Computed values

Compound & Space group & System & Theory & Remark & Result \\
\hline
reaction 2 Mo(N(CH3)2)4(g) + 8/3 (CH3)3CNH2(g) → Mo2N(s) + 8/3 CH3C(CH2)CH3(g) + 8 HN(CH3)2(g) + 5/6 N2(g) & - & - & rev-vdW-DF2 & this method missed its lab check, putting depositions too far uphill & electronic reaction energy -0.31 eV; reaction free energy with each gas at 1 bar (200 °C) -5.78 eV; reaction free energy with each gas at 1 bar (300 °C) -6.85 eV; reaction free energy with each gas at 1 bar (400 °C) -7.91 eV \\
clean c-TaN(100) with a distorted structure & - & C atom (bonded to 2 H, N and C; one of 4 alike) of intact adsorbed Hf(NEtMe)4, surface coverage 0.65 nm⁻² & r²SCAN+rVV10 & the thin slab distorts; the surface is metastable, as it has a lower form & bond length C-H 1.10 Å; bond length C-N 1.49 Å; bond length C-C 1.52 Å; height above the adsorbate-free surface's top heavy atom 2.6 Å \\
Hf on Si's site near the interface of Hf0.5Zr0.5O2/SiO2 on Si(001) & - & 0.8 Å into the amorphous SiO2 from interface 2, the first interface of SiO2 with Hf0.5Zr0.5O2, at a site bonded to 4 O & r2SCAN meta-GGA & one site in one model; shallow levels aren't counted & stable charge across the gap of Si 0.00 e \\
cubic Y2O3 & Ia-3 & interstitial O next to interstitial O, charge 0, C1 symmetry, local vibrational mode: the highest of 2, mainly a stretch of O-O & r2SCAN meta-GGA & its lab check passed, but had no case like this & harmonic wavenumber 943 cm-1; harmonic wavenumber (¹⁸O in place of ¹⁶O at both of the defect's O) 922 cm-1; harmonic wavenumber (¹⁸O in place of ¹⁶O at an O 1.47 Å from the defect's O) 911 cm-1 \\
amorphous In2O3 & - & O atom (bonded to 3 In; 2.80 Å from the defect) at an O vacancy holding two H (charge +2; as one H on metal and a hydroxyl; the missing O was bonded to 3 In; nearest metals In at 2.2 Å, In at 2.3 Å, In at 2.4 Å, In at 3.2 Å and In at 3.2 Å) & LAK on r²SCAN geometries & such values missed their lab check; a learned potential made the glass & quadrupole coupling C_Q of ¹⁷O 5.67 MHz \\
amorphous Ga-Zn oxide (Ga:Zn = 2:1) & - & nearest metal to an H on metal at an O vacancy holding one H (charge -1; with two electrons trapped on metals) & LAK ΔSCF on r²SCAN geometries & not checked against measurements; a learned potential made the glass; without the cell's charged background, about 0.2 eV higher per unit of positive charge; some sites may ionize in a larger cell; some sites include a lasting rearrangement of the glass & core-level Ga 2p binding-energy shift (relative to its element's mean in the defect-free film, mean over 20 sites where that is Ga) -0.19 eV; core-level Ga 2p binding-energy shift (relative to its element's mean in the defect-free film, lowest of 20 sites where that is Ga) -0.81 eV; core-level Ga 2p binding-energy shift (relative to its element's mean in the defect-free film, highest of 20 sites where that is Ga) 0.53 eV; core-level Ga 2p binding-energy shift (relative to its element's mean in the defect-free film, mean over the 11 sites where it's bonded to 3 O and 1 H) -0.17 eV; core-level Ga 2p binding-energy shift (relative to its element's mean in the defect-free film, mean over the 9 sites where it's bonded to 4 O and 1 H) -0.21 eV \\
4H-SiC & #186 & defect pair of carbon on the silicon site and vanadium at the silicon position, S = 1 defect in 4H, Q = -1, occupying two Si_k sites, ~C1 symmetry & r²SCAN on HSE06 geometries & - & net spin on all the C atoms 0.05 electrons; net spin on all the Si atoms 0.15 electrons; net spin on all the V atoms 1.80 electrons \\
the second transition state in the aqueous cleavage of the Mo-O bond of MoO2(OH)-OMoO2OH (a cluster model of MoO3) by HCl & - & 3 further explicit waters, etchant at 1 mol/L, its parts already together, a path on which the metal first binds the new group; at this point: Mo-O breaks and H transfer & B3LYP-D4/C-PCM & - & Mo-O distance (bond to the leaving group) 2.766 Å; magnitude of the imaginary frequency 42 cm-1 \\
α-quartz GeO2 & P3121 & interstitial Zr, in the lowest form on its migration path & r2SCAN meta-GGA & not checked against measurements & relaxation volume (charge +2, Fermi level at the valence band top) 23.9 Å³; relaxation volume (charge +2, Fermi level at the conduction band bottom) 37.3 Å³ \\
OH-terminated α-cristobalite SiO2(101) with 4.9 single Si-OH groups per nm² & - & band of the Si-O stretch of OH bonded to Si (mixed with the bend of OH bonded to Si; the lower in wavenumber of 2 such; 2 modes per cell) at the reacting site after the step O-H* + SiMe3(OEt) → O-SiMe2(OEt)* + CH4, 1.6 nm² per periodic cell & DFT (PBEsol) & not checked against measurements; the product may have lower forms; rough, from few k-points & infrared intensity (per cell, summed over both in-plane directions) 200 km/mol \\
chlorinated α-Al2O3 (0001), terminal Cl at 5.1 nm⁻², bridging OH at 5.1 nm⁻² & - & N atom (in C4H13N2Si; bonded to 2 C and Si) of the adsorbed product of the step O-H* + SiH(NMe2)3 → O-SiH(NMe2)2* + HNMe2, surface coverage 0.73 nm⁻² & PBEsol ΔSCF on r²SCAN+rVV10 geometries & not checked against measurements; the product may have lower forms & core-level N 1s binding-energy shift (relative to N bonded to 2 C and Si in gaseous SiH(NMe2)3) 1.48 eV \\
polar orthorhombic (Pca21) HfO2 with Sc on 12.5% of the cation sites and compensating vacancies on 3.12% of the O sites & - & clamped to the polar phase's (111) plane at 0% biaxial strain, in its own lowest orientation, one quasi-random Hf28Sc4O62 cell & r2SCAN meta-GGA & not checked against measurements & energy relative to the polar Pca21 film 0.0 meV per formula unit \\
InAs(110) at zero adsorbate coverage & - & etch step *InBr2 + Br2(g) → *InBr2-Br + Br (on 1 As), where Br is shared with In (Br2 splitting its Br-Br bond; once the site has reacted with 2 Br2), 1.57 nm² slab cell & RPBE//r²SCAN+rVV10 & not checked against measurements & reaction energy (from the separated reactants to the product) -2.05 eV \\
gas-phase oxidative addition Ru(tmm)(CO)2 + H2S → RuH(tmm)(SH)(CO)2 & - & tmm: trimethylenemethane & PW6B95-D3(BJ)//ωB97X-D3(BJ) & the same calculation in ωB97M-V missed its lab check on transition metals' reaction enthalpies; a species has a lower, rearranged form; a species is a high-lying triplet, not what would really form & reaction enthalpy at 298 K 84.5 kJ/mol \\
manganese interstitial in amorphous HfSiO4 & - & mean over the most stable site of each cell & r2SCAN meta-GGA & not checked against measurements; a learned potential made the glass; charge or spin leaves the guest in some cells; inside a band & transition level above valence band (+4/+3) -0.39 eV \\
overlayer of Al2O3 on (001)-oriented In0.5Ga0.5As terminated by cations & - & Ga atom (bonded to 1 O at 1.83 Å and 2 As at 2.40 to 2.49 Å; 0.0 Å from the defect's centre; 0.8 Å into the In0.5Ga0.5As from the interface) at a Ga dangling bond (backed by two As and one O) (charge +1; 0.8 Å into the In0.5Ga0.5As from the interface) in a stack & r²SCAN ΔSCF on HSE06 geometries & atoms' shifts narrowly missed their lab check; one small model of the interface; the alloy is an ordered stand-in & core-level Ga 2p binding-energy shift (relative to the mean line inside the In0.5Ga0.5As without the defect) 1.05 eV \\
amorphous oxide of In and Zn in the atomic ratio 2:1 & - & O atom (bonded to 4 In; 3.36 Å from the defect) at an O vacancy (charge +2; the missing O was bonded to 3 In; nearest metals In at 2.3 Å, In at 2.7 Å, In at 2.8 Å, Zn at 2.9 Å and Zn at 3.0 Å) & r2SCAN meta-GGA & not checked against measurements; a learned potential made the glass; includes a lasting rearrangement of the glass; without the cell's charged background, about 0.2 eV higher per unit of positive charge; with the core hole its sign may differ & initial-state O 1s binding-energy shift (relative to its element's mean in the defect-free film) 0.44 eV; initial-state O 1s binding-energy shift (relative to the same atom without the defect) 0.13 eV \\
In-Ga-Zn oxide (amorphous, 5:1:6 metal atomic ratio) & - & O atom (bonded to 2 In and 2 Zn; 2.57 Å from the defect) at interstitial H (charge +1; as a hydroxyl; nearest metals In at 2.4 Å, Zn at 2.5 Å, In at 2.6 Å, In at 2.7 Å and In at 3.0 Å) & HSE06 on r²SCAN geometries & such values missed their lab check; a learned potential made the glass & quadrupole coupling C_Q of ¹⁷O -3.16 MHz \\
anatase TiO2 with 1 In for Ti and 1 V for Ti in 16 formula units & - & lowest arrangement found, stress-free, space group P1 & r²SCAN+rVV10 & not checked against measurements & mean bond length of Ti 1.942 Å; effective coordination number of Ti 5.8; mean bond length of V 1.810 Å; effective coordination number of V 4.8; mean bond length of In 2.113 Å; effective coordination number of In 5.9 \\
heavily Mo-doped In2O3 (Ia-3) with 3.12% substitution on the In sublattice (9.5×10²⁰ cm⁻³) & - & ordered neutral dopants, site CN = 6 (O neighbors), undoped-host lattice (r2SCAN), site sym. -3, w/o SOC & LAK on r²SCAN geometries & not checked against measurements; another form is close in energy, and other methods may prefer it; dopant states pin the Fermi level, so the carrier count is an estimate & dopant scattering potential for electrons (rms matrix element times cell volume, between states 0.62 Å⁻¹ apart and 1.21 eV from the band edge) 61 eV Å³ \\
wurtzite GaN & P63mc & B on Ga's site next to Ca on Ga's site, charge 0, spin 1/2, about Cs symmetry & PBEsol on HSE06 geometries & - & net spin on all the B atoms 0.00 electrons; net spin on all the Ca atoms 0.00 electrons; net spin on all the Ga atoms 0.00 electrons; net spin on all the N atoms 1.00 electrons \\
ordered Hf0.5Zr0.5O2 & #7 & defect pair of aluminum at the hafnium position and tungsten at the hafnium position, polar orthorhombic phase, Hf and Zr in alternate (001) planes, charge -2, spin 3/2, about C1 symmetry, nucleus: Zr with 7 O at 2.05 to 2.29 Å, 3.42 Å from the atom with the most spin & DD-PBE0 on HSE06 geometries & - & net spin on the atom (in its Voronoi cell) 0.014 electrons \\
Si4O5N2 on Si(001) & - & Si atom (bonded to 3 O at 1.59 to 1.63 Å and 1 N at 1.72 Å; 3.0 Å from the defect's centre; 0.9 Å into the amorphous Si4O5N2 from the interface) at an N vacancy (charge 0; spin moment 1 μB; 3.0 Å into the amorphous Si4O5N2 from the interface) in a stack & HSE06 ΔSCF & atoms' shifts narrowly missed their lab check; one small model of the interface; the mean of any spin-split line; atoms move off their sites; the frozen core made Si's shifts 12% too large in test molecules; includes this model's interface dipole & core-level Si 2p binding-energy shift (relative to the mean line inside the Si without the defect) 3.13 eV \\
bare (111)-oriented rhodium surface & - & ordered monolayer of the amine C10H6F17N (R-NH2 → RNH2*, R = 1H,1H,2H,2H-perfluorodecyl), coverage 2.3 molecules nm⁻², 1 per surface cell & BEEF-vdW on rev-vdW-DF2 geometries & not checked against measurements & reaction energy per molecule (from the uncoated surface and the gas, negative if favourable) -1.59 eV; work function of the uncoated surface 5.36 eV \\
Ir(CH2CHCH2)(CO)3* dissociation to Ir(CH2CCH2)(CO)3* + H* on CH2CHCH2/Ir(211) with 2.2 CH2CHCH2 species/nm² & - & slab cell with a surface area of 1.82 nm² & harmonic transition-state theory on r²SCAN+rVV10//rev-vdW-DF2 & the same calculation in rev-vdW-DF2 missed its lab check on clean surfaces' barriers; it may split as it lands; may be too fast, as any rise to the separated fragments isn't counted & log10 of the forward rate constant in s⁻¹ (200 °C) 11.2; log10 of the forward rate constant in s⁻¹ (300 °C) 11.4; log10 of the forward rate constant in s⁻¹ (400 °C) 11.5 \\
a single Sn adatom at an A step (with a square microfacet) of Pd(111) & - & - & transition-state theory on PBEsol & the same calculation in r2SCAN+rVV10 missed its lab check on barriers; the prefactor is assumed, and may be tenfold off & rate per path of descending the step by exchange (25 °C) 9.9e+06 s⁻¹; rate per path of descending the step by exchange (100 °C) 1.1e+08 s⁻¹; rate per path of descending the step by exchange (250 °C) 1.8e+09 s⁻¹; rate per path of descending the step by exchange (400 °C) 8.4e+09 s⁻¹ \\
amorphous oxide of Ga and Zn in the atomic ratio 1:1 & - & O atom (bonded to 1 Ga and 3 Zn; 3.31 Å from the defect) at an O vacancy with one H 2.8 Å away (charge -1; as H on metal; the missing O was bonded to 2 Ga and 1 Zn; the metals nearest to the vacant site are Ga at 1.5 Å, Zn at 1.9 Å, Ga at 2.1 Å, Zn at 3.3 Å and Ga at 3.4 Å) & r2SCAN meta-GGA & not checked against measurements; a learned potential made the glass; metals trap two of the electrons; without the cell's charged background, about 0.2 eV higher per unit of positive charge; with the core hole its sign may differ & initial-state O 1s binding-energy shift (relative to its element's mean in the defect-free film) 0.05 eV; initial-state O 1s binding-energy shift (relative to the same atom without the defect) -0.14 eV \\
hydroxylated monoclinic HfO2 (001) with a bridging OH density of 7.6 nm⁻² & - & reaction O-H* + SiH3(NiPr2) → O-SiH3* + HNiPr2 (first ligand exchange), A_cell = 1.06 nm² & HSE06-D3(BJ)//r²SCAN+rVV10 & - & computed gap of the thin slab with its surface states (before the step) 5.94 eV; highest occupied level of the slab (before the step, relative to vacuum) -7.85 eV; lowest unoccupied level of the slab (before the step, relative to vacuum) -1.92 eV \\
bare (100)-oriented copper surface & - & surface Cu atom (bonded to 8 Cu, and to Cl of the adsorbate; 0.1 Å above the adsorbate-free surface's top heavy atom; one of 4 alike) beside adsorbed atomic Cl, surface coverage 0.99 nm⁻² & r²SCAN on r²SCAN+rVV10 geometries & - & Bader charge of Cu (ground state) 0.13 e; Bader charge of Cu (with the core hole, counting its charge) 0.60 e \\
a regular Si-Si bond with added O near the interface of SiO2 on Si0.5Ge0.5(001) strained to Si & - & 1.6 Å into the Si0.5Ge0.5 from interface 1 & HISS & one site in one model; not checked against measurements & binding energy (positive if bound) relative to a free O atom (charge 0 before and after) 7.22 eV; binding energy (positive if bound) relative to a free O atom (Fermi level at the VBM of Si0.5Ge0.5) 7.22 eV; binding energy (positive if bound) relative to a free O atom (Fermi level at mid-gap of Si0.5Ge0.5) 7.22 eV; binding energy (positive if bound) relative to a free O atom (Fermi level at the CBM of Si0.5Ge0.5) 7.22 eV \\
InP(110) (clean surface) & - & surface P atom (bonded to 3 In, and to Hf of the adsorbate; 0.1 Å below the adsorbate-free surface's top heavy atom) beside intact adsorbed Hf(NMe2)4, surface coverage 0.68 nm⁻² & HSE06 ΔSCF on r²SCAN+rVV10 geometries & its lab check passed, but had no case like this & core-level P 2p3/2 binding energy (from the vacuum level of the adsorbate-free surface, calibrated to one measured line) 132.94 eV; core-level P 2p3/2 binding-energy shift (relative to the substrate's own line) -0.40 eV \\
cassiterite (SnO2) & - & defect pair of gallium at the tin position and nitrogen at the oxygen position, charge -1, spin 1/2, about C2v symmetry, nucleus: O with 3 Sn at 2.04 to 2.09 Å, 2.71 Å from the atom with the most spin & DD-PBE0 on HSE06 geometries & - & isotropic ¹⁷O hyperfine coupling a 6.49 MHz; axial ¹⁷O hyperfine coupling b (A∥ = a + 2b) -1.09 MHz; quadrupole coupling eQVzz/h of ¹⁷O 6.23 MHz; net spin on the atom (in its Voronoi cell) -0.001 electrons \\